{"compound": "trigonal WTi2S2Se4", "space_group": "P3m1, no. 156", "system": "biaxially strained by -3% in the (0001) plane, cell otherwise fixed", "method": "PET-OMat-S+D3(BJ) (machine-learned potential)", "elastic strain energy [meV/atom]": 24.57, "average of the two in-plane principal stresses (tension taken as positive) [GPa]": -6.617}
{"compound": "hexagonal CrP2", "space_group": "P63/mmc, no. 194", "method": "DFT (PBEsol)", "elastic stiffness c33 [GPa]": 485.5, "elastic stiffness c44 [GPa]": 101.3, "Poisson's ratio (Voigt–Reuss–Hill average)": 0.288, "polycrystalline longitudinal sound velocity [km/s]": 7.473, "vt (polycrystal) [km/s]": 4.074, "ΘD (elastic) [K]": 561.1}